First-principles data

crystal & space group & system & functional & remark & result \\
\hline
VRh2Ga & P4/mmm & - & HSE06 & - & density of states within about 0.4 eV of the Fermi level 0.503 states/eV per atom \\
La2Pt4Al3Si & P-4m2 & neutral interstitial Pt (Pt_i), 30-atom simulation cell & r²SCAN+SOC & - & density of states within about 0.4 eV of the Fermi level 0.509 states/eV per atom \\
PtAu2Zn & I-4m2 & - & WC & - & density of states within about 0.4 eV of the Fermi level 0.265 states/eV per atom \\
MgFeIr2 & Fm-3m & - & HSE06 & - & density of states within about 0.4 eV of the Fermi level 0.331 states/eV per atom; spin polarisation near the Fermi level 6.04 %; largest spin moment on one atom 3.677 μB \\
Hf2ZrTiN4 & R-3m & W substituting for Hf, 1 in 8 & PBEsol & - & density of states within about 0.4 eV of the Fermi level 0.347 states/eV per atom \\
Sc5Ge3 & P63/mcm & - & WC & - & density of states within about 0.4 eV of the Fermi level 0.682 states/eV per atom \\
Zr4MoIn3 & P4/mmm & - & r²SCAN+SOC & - & density of states within about 0.4 eV of the Fermi level 0.606 states/eV per atom \\
Y4Si3 & I-43d & neutral interstitial O atom (O_i), 28-atom simulation cell & BEEF-vdW & doubtful: the average over energy may be far from the value at the Fermi level itself, and can even change the other way & density of states within about 0.4 eV of the Fermi level 0.391 states/eV per atom \\
Y2CuSe & R-3m & neutral antisite Cu on the Y sublattice (CuY), 28-atom simulation cell & PBEsol & - & density of states within about 0.4 eV of the Fermi level 0.718 states/eV per atom \\
Mg2Pt9Sb & P4/mmm & neutral Pt vacancy defect (VPt) (site 2 of 4), 24-atom simulation cell & HSE06 & - & density of states within about 0.4 eV of the Fermi level 0.440 states/eV per atom \\
Nb4CuSi & P4/mcc & Pd substitutional on Cu (PdCu), site fraction 1/8 & HSE06 & - & density of states within about 0.4 eV of the Fermi level 0.669 states/eV per atom \\
Ba2Ag3GaSn4 & P-4m2 & Cd substitutional on Ag (CdAg) (4-fold site), site fraction 1/12 & SG4 & - & density of states within about 0.4 eV of the Fermi level 0.391 states/eV per atom \\
Ti4RuCoCu2 & P4mm & neutral antisite Co on the Ti sublattice (CoTi) (next to 1 Co, 5 Cu and 8 Ti), 32-atom simulation cell & PBEsol & - & density of states within about 0.4 eV of the Fermi level 0.944 states/eV per atom; spin polarisation near the Fermi level -7.54 %; net spin moment of the cell 2.961 μB; largest spin moment on one atom 1.233 μB \\
CsCl-type LaTl & - & neutral interstitial B atom (B_i), 32-atom simulation cell & r²SCAN+SOC & - & density of states within about 0.4 eV of the Fermi level 0.773 states/eV per atom \\
LaPd2Al2 & P4/nmm & Ag substituting for Pd (4-fold site), 1 in 16 & HISS & - & density of states within about 0.4 eV of the Fermi level 0.573 states/eV per atom \\
211 MAX phase Ta2AlC & - & Cu substitutional on Al (CuAl), site fraction 1/8 & r2SCAN & - & density of states within about 0.4 eV of the Fermi level 0.323 states/eV per atom \\
GaB4P4Sb & Imm2 & neutral B vacancy (site 2 of 4), 50-atom cell & PBEsol & - & density of states within about 0.4 eV of the Fermi level 0.090 states/eV per atom \\
MoN & P63/mmc & H substitutional on N (HN), site fraction 1/16 & PBEsol & - & density of states within about 0.4 eV of the Fermi level 0.393 states/eV per atom \\
Ti2PtSi2 & P4/mbm & neutral interstitial B atom (B_i), 30-atom simulation cell & HSE06 & - & density of states within about 0.4 eV of the Fermi level 0.350 states/eV per atom \\
Zr4VCN4 & P1 & - & LDA & - & density of states within about 0.4 eV of the Fermi level 0.401 states/eV per atom \\
NbMn4In & F-43m & - & r2SCAN & - & density of states within about 0.4 eV of the Fermi level 0.590 states/eV per atom; spin polarisation near the Fermi level -14.62 %; largest spin moment on one atom 3.848 μB \\
TaTi2C2Si & P-3m1 & neutral interstitial N atom (N_i), 48-atom simulation cell & PBEsol & - & density of states within about 0.4 eV of the Fermi level 0.275 states/eV per atom \\
Y7Pt2Se2 & Imm2 & neutral Pt vacancy defect (VPt), 33-atom simulation cell & r2SCAN & - & density of states within about 0.4 eV of the Fermi level 0.809 states/eV per atom \\
Ta3Nb5C6Si2 & P3m1 & W substitutional on Ta (WTa) (site 3 of 3), 11.1% W doping & HSE06 & doubtful & density of states within about 0.4 eV of the Fermi level 0.309 states/eV per atom \\